DFT-r2SCAN predicts that V3Cr5 in Im-3m has a computed bandgap of 0.00 eV.